r²SCAN+rVV10 run on AgAu(SeO4)2 (space group P1, triclinic) finished: dn_avg/dP = 22.80 10⁻³ per GPa, maximum stress-optic coefficient = 68.91 per TPa, maximum acousto-optic figure of merit M2 for longitudinal waves = 68.3 10⁻¹⁵ s³/kg, maximum Brillouin figure of merit n⁷p²/(ρv) = 1781.7 10⁻⁹ m² s/kg
r²SCAN+rVV10 run on Ba3AsBr3 (space group P2/m, monoclinic) finished: dn_avg/dP = 53.31 10⁻³ per GPa, maximum stress-optic coefficient = 72.54 per TPa
DFT (r2SCAN) run on Tl6TeI4 (space group P4/mnc, tetragonal) finished: dn_avg/dP = 169.35 10⁻³ per GPa, maximum stress-optic coefficient = 102.04 per TPa, maximum acousto-optic figure of merit M2 for longitudinal waves = 1166.81 10⁻¹⁵ s³/kg, maximum Brillouin figure of merit n⁷p²/(ρv) = 3995.6 10⁻⁹ m² s/kg
r²SCAN+rVV10 run on Tl4SrV2O8 (space group I4_1/a, tetragonal) finished: dn_avg/dP = 37.73 10⁻³ per GPa, maximum stress-optic coefficient = 27.24 per TPa, maximum acousto-optic figure of merit M2 for longitudinal waves = 131.6 10⁻¹⁵ s³/kg, maximum Brillouin figure of merit n⁷p²/(ρv) = 1862.3 10⁻⁹ m² s/kg
DFT (r2SCAN) run on SrCuSF (space group Cmme, orthorhombic) finished: dn_avg/dP = 10.31 10⁻³ per GPa, maximum stress-optic coefficient = 24.9 per TPa, maximum acousto-optic figure of merit M2 for longitudinal waves = 23.2 10⁻¹⁵ s³/kg
r²SCAN+rVV10 run on RbIO3 (space group R3m, rhombohedral) finished: dn_avg/dP = 39.72 10⁻³ per GPa, maximum stress-optic coefficient = 42.5 per TPa, maximum acousto-optic figure of merit M2 for longitudinal waves = 75.98 10⁻¹⁵ s³/kg, maximum Brillouin figure of merit n⁷p²/(ρv) = 1426.5 10⁻⁹ m² s/kg
r²SCAN+rVV10 run on Hg3V2O8 (space group P2_1/c, monoclinic) finished: dn_avg/dP = 24.20 10⁻³ per GPa, maximum stress-optic coefficient = 27.6 per TPa, maximum Brillouin figure of merit n⁷p²/(ρv) = 579.8 10⁻⁹ m² s/kg
DFT (LDA) run on RbIF2 (space group C2/m, monoclinic) finished: dn_avg/dP = 61.82 10⁻³ per GPa, maximum acousto-optic figure of merit M2 for longitudinal waves = 116.84 10⁻¹⁵ s³/kg, maximum Brillouin figure of merit n⁷p²/(ρv) = 636.7 10⁻⁹ m² s/kg
r²SCAN+rVV10 run on CsAgH2 (space group P4/mmm, tetragonal) finished: dn_avg/dP = 69.94 10⁻³ per GPa, maximum stress-optic coefficient = 69 per TPa, maximum acousto-optic figure of merit M2 for longitudinal waves = 204.24 10⁻¹⁵ s³/kg, maximum Brillouin figure of merit n⁷p²/(ρv) = 1042.6 10⁻⁹ m² s/kg
r²SCAN+rVV10 run on RbTlBr2 (space group Fm-3m) finished: dn_avg/dP = 30.93 10⁻³ per GPa, maximum stress-optic coefficient = 38.25 per TPa, maximum acousto-optic figure of merit M2 for longitudinal waves = 63.5 10⁻¹⁵ s³/kg, maximum Brillouin figure of merit n⁷p²/(ρv) = 374.9 10⁻⁹ m² s/kg
r²SCAN+rVV10 run on ZnIn2I4 (space group P2_1, monoclinic) finished: dn_avg/dP = 124.46 10⁻³ per GPa, maximum acousto-optic figure of merit M2 for longitudinal waves = 617.8 10⁻¹⁵ s³/kg, maximum Brillouin figure of merit n⁷p²/(ρv) = 6061.3 10⁻⁹ m² s/kg
r²SCAN+rVV10 run on RbHSe (space group P21/m) finished: dn_avg/dP = 42.66 10⁻³ per GPa, maximum acousto-optic figure of merit M2 for longitudinal waves = 50.97 10⁻¹⁵ s³/kg, maximum Brillouin figure of merit n⁷p²/(ρv) = 346.5 10⁻⁹ m² s/kg
r²SCAN+rVV10 run on K3Mg2Cl7 (space group I4/mmm, tetragonal) finished: dn_avg/dP = 11.35 10⁻³ per GPa, maximum stress-optic coefficient = 3.26 per TPa, maximum acousto-optic figure of merit M2 for longitudinal waves = 2.66 10⁻¹⁵ s³/kg, maximum Brillouin figure of merit n⁷p²/(ρv) = 102 10⁻⁹ m² s/kg
r²SCAN+rVV10 run on KAuF6 (space group R-3, rhombohedral) finished: dn_avg/dP = 24.69 10⁻³ per GPa, maximum stress-optic coefficient = 10.5 per TPa, maximum acousto-optic figure of merit M2 for longitudinal waves = 17.73 10⁻¹⁵ s³/kg, maximum Brillouin figure of merit n⁷p²/(ρv) = 184.8 10⁻⁹ m² s/kg
r²SCAN+rVV10 run on cristobalite SiO2 (space group P4_12_12, tetragonal) finished: dn_avg/dP = 25.02 10⁻³ per GPa, maximum stress-optic coefficient = 4.9 per TPa, maximum acousto-optic figure of merit M2 for longitudinal waves = 4.95 10⁻¹⁵ s³/kg, maximum Brillouin figure of merit n⁷p²/(ρv) = 143.9 10⁻⁹ m² s/kg
r²SCAN+rVV10 run on CaY2Se4 (space group P2/m, monoclinic) finished: dn_avg/dP = 20.98 10⁻³ per GPa, maximum stress-optic coefficient = 6.85 per TPa, maximum acousto-optic figure of merit M2 for longitudinal waves = 22.68 10⁻¹⁵ s³/kg, maximum Brillouin figure of merit n⁷p²/(ρv) = 782 10⁻⁹ m² s/kg
DFT (r2SCAN) run on NaHSe (space group Pmn2_1, orthorhombic) finished: dn_avg/dP = 28.67 10⁻³ per GPa, maximum stress-optic coefficient = 47.79 per TPa, maximum acousto-optic figure of merit M2 for longitudinal waves = 96 10⁻¹⁵ s³/kg
r²SCAN+rVV10 run on PbNb2O6 (space group P-3, trigonal) finished: dn_avg/dP = 10.55 10⁻³ per GPa, maximum stress-optic coefficient = 13.81 per TPa, maximum acousto-optic figure of merit M2 for longitudinal waves = 14.22 10⁻¹⁵ s³/kg, maximum Brillouin figure of merit n⁷p²/(ρv) = 531 10⁻⁹ m² s/kg
r²SCAN+rVV10 run on Mg2AsI (space group P3m1, trigonal) finished: dn_avg/dP = 0.24 10⁻³ per GPa, maximum stress-optic coefficient = 17.98 per TPa, maximum acousto-optic figure of merit M2 for longitudinal waves = 3.40 10⁻¹⁵ s³/kg
r²SCAN+rVV10 run on K2CuP (space group Cmcm) finished: dn_avg/dP = 22.57 10⁻³ per GPa, maximum stress-optic coefficient = 99.07 per TPa, maximum acousto-optic figure of merit M2 for longitudinal waves = 183.44 10⁻¹⁵ s³/kg, maximum Brillouin figure of merit n⁷p²/(ρv) = 716 10⁻⁹ m² s/kg
r²SCAN+rVV10 run on Li2SnSiS4 (space group Cm, monoclinic) finished: dn_avg/dP = 54.91 10⁻³ per GPa, maximum stress-optic coefficient = 76.16 per TPa, maximum acousto-optic figure of merit M2 for longitudinal waves = 225.7 10⁻¹⁵ s³/kg, maximum Brillouin figure of merit n⁷p²/(ρv) = 3898.5 10⁻⁹ m² s/kg
r²SCAN+rVV10 run on NaLiGa2Te4 (space group I-4, tetragonal) finished: dn_avg/dP = 13.26 10⁻³ per GPa, maximum stress-optic coefficient = 131.6 per TPa, maximum acousto-optic figure of merit M2 for longitudinal waves = 32.05 10⁻¹⁵ s³/kg, maximum Brillouin figure of merit n⁷p²/(ρv) = 504.4 10⁻⁹ m² s/kg
r²SCAN+rVV10 run on CdMoTeO6 (space group P-42_1m, tetragonal) finished: dn_avg/dP = 14.42 10⁻³ per GPa, maximum stress-optic coefficient = 24.8 per TPa, maximum acousto-optic figure of merit M2 for longitudinal waves = 26.8 10⁻¹⁵ s³/kg, maximum Brillouin figure of merit n⁷p²/(ρv) = 395.2 10⁻⁹ m² s/kg
r²SCAN+rVV10 run on TeCl4 (space group Fdd2, orthorhombic) finished: dn_avg/dP = 106.11 10⁻³ per GPa, maximum stress-optic coefficient = 56.97 per TPa, maximum acousto-optic figure of merit M2 for longitudinal waves = 245.2 10⁻¹⁵ s³/kg, maximum Brillouin figure of merit n⁷p²/(ρv) = 2226.1 10⁻⁹ m² s/kg